HSE06 gives the H–O complex (Hᵢ–Oᵢ) in Si (charge 0, spin 1/2, about Cs symmetry, nucleus: Si with 4 Si at 2.35 to 2.36 Å, 3.51 Å from the atom with the most spin, mean of 2 alike) (remark: this charge is never the stable one; probably depends on the cell's size) an integrated spin magnetization in the atom's Voronoi volume of 0.021 electrons, a s-orbital spin population in the atom's PAW sphere of 0.003 electrons and a N_d↑ − N_d↓ in the atom's PAW sphere of 0.002 electrons.